Computed values

- Al8SbAs7 (F-43m), C on Sb's site, an ordered alloy: HSE06 hybrid DFT distance from the C atom to its nearest neighbour, Al (charge -1) 2.01 Å, displacement of the C atom from the lattice site (charge -1) 0.01 Å